alpha-quartz SiO2 [P3221], F on O's site next to a vacancy of Si, charge -2, spin 1/2, about C1 symmetry, nucleus: O with 1 Si at 1.60 Å, with the most spin; r2SCAN on HSE06 geometries (remark: HSE06, which gave the structure, may spread the hole too far; in a test radical the isotropic part was over 25% off the all-electron value); ¹⁷O Fermi contact term: -106 MHz; anisotropic part b of the ¹⁷O hyperfine interaction (A∥ = a_iso + 2b): -95.1 MHz
InGaZnO4 [P2/m], F on O's site next to Li on Zn's site, Ga and Zn ordered in rows, charge +1, spin 1/2, on the O site with 3 In and 1 Zn at a mean 2.12 Å, about Cs symmetry, nucleus: O with 1 Ga at 1.93 Å and 3 In at 2.20 to 2.29 Å, 2.73 Å from the atom with the most spin, mean of 2 alike; r2SCAN on HSE06 geometries (remark: in a test radical the isotropic part was over 25% off the all-electron value); ¹⁷O Fermi contact term: -2.97 MHz; anisotropic part b of the ¹⁷O hyperfine interaction (A∥ = a_iso + 2b): -7.87 MHz
theta-Al2O3, vacancy-vacancy pair (V_O–V_Al), charge +1, spin 1, on the Al site with 4 O at a mean 1.77 Å and the O site with 3 Al at a mean 1.83 Å, about C1 symmetry, nucleus: O with 4 Al at 1.80 to 2.03 Å, 2.63 Å from the atom with the most spin; DD-PBE0 on HSE06 geometries; ¹⁷O Fermi contact term: -3.64 MHz; anisotropic part b of the ¹⁷O hyperfine interaction (A∥ = a_iso + 2b): -2.48 MHz; ¹⁷O quadrupole coupling constant: -0.95 MHz; Voronoi spin population of the atom: 0.025 electrons
ZrHfO4 [No. 7], O-O pair (O_i–O_i), polar orthorhombic phase, Hf and Zr in alternate (001) planes, charge +1, spin 1/2, about C1 symmetry, nucleus: O with 1 O at 1.43 Å, 1 Zr at 2.10 Å and 1 Hf at 2.13 Å, part of the defect, 2.58 Å from the atom with the most spin; DFT-HSE06 (remark: this charge is never the stable one); ¹⁷O Fermi contact term: 0.09 MHz; anisotropic part b of the ¹⁷O hyperfine interaction (A∥ = a_iso + 2b): -3.29 MHz; ¹⁷O quadrupole coupling constant: -17.9 MHz; asymmetry of the EFG tensor: 0.28; Voronoi spin population of the atom: 0.013 electrons; p contribution to the site's PAW-sphere spin magnetisation: 0.013 electrons
HfO2 [No. 29], vacancy on the Hf sublattice (V_Hf), charge -3, spin 1/2, about C1 symmetry, nucleus: O with 4 Hf at 2.16 to 2.27 Å and 1 O at 2.20 Å, 2.2 Å from the atom with the most spin; DD-PBE0 on HSE06 geometries (remark: this charge is never the stable one; the electron may be partly the host's own); ¹⁷O Fermi contact term: -51.7 MHz; anisotropic part b of the ¹⁷O hyperfine interaction (A∥ = a_iso + 2b): -30.6 MHz; ¹⁷O quadrupole coupling constant: -2.49 MHz; Voronoi spin population of the atom: 0.179 electrons
rutile GeO2, vacancy on the Ge sublattice (V_Ge), charge 0, spin 1, about Cs symmetry, nucleus: O with 2 Ge at 1.73 to 1.77 Å, 2.49 Å from the atom with the most spin; DFT-HSE06 (remark: a lower, rearranged state exists; the state is in doubt; the ground state is unsure); ¹⁷O Fermi contact term: 1.80 MHz; anisotropic part b of the ¹⁷O hyperfine interaction (A∥ = a_iso + 2b): -1.93 MHz; ¹⁷O quadrupole coupling constant: -8.51 MHz; asymmetry of the EFG tensor: 0.58; Voronoi spin population of the atom: 0.021 electrons; p contribution to the site's PAW-sphere spin magnetisation: 0.019 electrons
wurtzite ZnO, native O interstitial (O_i), charge +1, spin 1/2, about C1 symmetry, nucleus: O with 4 Zn at 1.93 to 1.98 Å, 2.86 Å from the atom with the most spin; r2SCAN on HSE06 geometries (remark: in a test radical the isotropic part was over 25% off the all-electron value); ¹⁷O Fermi contact term: -7.25 MHz; anisotropic part b of the ¹⁷O hyperfine interaction (A∥ = a_iso + 2b): -4.93 MHz
anatase TiO2 [No. 141], substitutional Cu impurity at the Ti site (Cu_Ti), charge -2, spin 1/2, about C2v symmetry, nucleus: O with 2 Ti at 1.83 to 1.84 Å and 1 Cu at 2.24 Å, 2.24 Å from the atom with the most spin; r2SCAN on HSE06 geometries (remark: in a test radical the isotropic part was over 25% off the all-electron value); ¹⁷O Fermi contact term: -6.09 MHz; anisotropic part b of the ¹⁷O hyperfine interaction (A∥ = a_iso + 2b): -3.71 MHz
monoclinic ZrO2 [P21/c], Al on Zr's site, charge 0, spin 1/2, about C1 symmetry, nucleus: O with 1 Al at 2.11 Å and 2 Zr at 2.32 to 2.34 Å, with the most spin; DFT-HSE06 (remark: a lower, rearranged state exists); ¹⁷O Fermi contact term: -49.2 MHz; anisotropic part b of the ¹⁷O hyperfine interaction (A∥ = a_iso + 2b): -130 MHz; ¹⁷O quadrupole coupling constant: -14.7 MHz; asymmetry of the EFG tensor: 0.26; Voronoi spin population of the atom: 0.894 electrons; s-orbital spin population in the atom's PAW sphere: 0.013 electrons
Si2N2O [Cmc21], B on Si's site, charge 0, spin 1/2, about C1 symmetry, nucleus: O with 1 B at 1.45 Å and 1 Si at 1.62 Å, 2.45 Å from the atom with the most spin; DFT-HSE06; ¹⁷O Fermi contact term: -18.1 MHz; anisotropic part b of the ¹⁷O hyperfine interaction (A∥ = a_iso + 2b): -7.51 MHz; ¹⁷O quadrupole coupling constant: -6.48 MHz; asymmetry of the EFG tensor: 0.30; Voronoi spin population of the atom: 0.042 electrons; s-orbital spin population in the atom's PAW sphere: 0.003 electrons
β-Ga2O3, vacancy-Ge pair (V_Ga–Ge_Ga), charge -1, spin 1/2, on the Ga site with 4 O at a mean 1.84 Å and the Ga site with 4 O at a mean 1.84 Å, about Cs symmetry, nucleus: O with 4 Ga at 1.87 to 2.12 Å, 2.56 Å from the atom with the most spin, mean of 2 alike; PBEsol on HSE06 geometries (remark: this charge is never the stable one); ¹⁷O Fermi contact term: -2.22 MHz; anisotropic part b of the ¹⁷O hyperfine interaction (A∥ = a_iso + 2b): -7.95 MHz; ¹⁷O quadrupole coupling constant: -2.38 MHz; Voronoi spin population of the atom: 0.046 electrons